First-principles data

Formula, Symmetry, Theory, Bulk modulus B0 [GPa]
O5 P1 Sn1 V1, P-1, r2SCAN+U, 81
Ba2 Bi3 Pd1, Pmm2, r2SCAN+rVV10, 39
Ba1 Ga1 Nd1 O7 Zn3, P63mc, r2SCAN, 123
Cu1 F1 O2, C2221, r2SCAN+rVV10, 74
Zr2CuGa3, Cm, r2SCAN, 128
C14H14OSe, P-1, r2SCAN+rVV10, 12
(H3O)2SiF6·2H2O, P21/c, r2SCAN+rVV10, 18
Pt4 Sb1 Sr1 Zn1, R-3, r2SCAN, 147
RbEr2Cu3S5, Cmcm, r2SCAN, 62
Al2 Se6 Zn3, R3, r2SCAN, 46
CaRhCuGe2, I-4m2, r2SCAN, 98
Ag2 B1 Ga1 O4, I-4, r2SCAN, 153
Hf1 Mg2 Sc3, P4/mmm, r2SCAN, 58
N4 Sc1 Zr3, Pm-3m, r2SCAN, 254
Mn4(C2O4)(PO4)2·2H2O, P21/c, r2SCAN+U+rVV10, 67
Ir1 Li2 Si3, P63/mmc, r2SCAN, 123
Cu3 Ga4 Ir1 La2, P-4m2, r2SCAN, 101
YCu4Al8Si, I4/mmm, r2SCAN, 108
Ca1 Sb5 Y4, Immm, r2SCAN+rVV10, 60
Fe1 Ru2 W1, P4/mmm, r2SCAN, 269
Pt1 Se1 Te2 Y4, P2/m, r2SCAN+rVV10, 67
Nd2Mo2O7, I41/a, r2SCAN+U, 191
Ba1 Mn1 O4 Rb1, Pnma, r2SCAN+U, 54
SmMnSi2, Cmcm, r2SCAN, 89